Calculated properties

compound; symmetry; case; method; remark; result
Ga2Al3As4Sb; Imm2, No. 44; -; TASK; -; hole mass (harmonic mean over directions) 0.251 m_e
1T-SnSe2; P-3m1, No. 164; +0.75% biaxial strain in the (10-10) plane; r2SCAN+rVV10; -; "hole mass (harmonic mean over directions) 1.062 m_e; energy relative to the unstrained cell 0.502 meV/atom; mean in-plane stress, positive in tension 0.548 GPa"
Ba2SnZr3O9; P4/mmm, No. 123; -; r2SCAN meta-GGA; doubtful; hole mass (harmonic mean over directions) 1.704 m_e
C2H8ClNOPb; P-1, No. 2; -; r2SCAN+rVV10; doubtful; hole mass (harmonic mean over directions) 5.759 m_e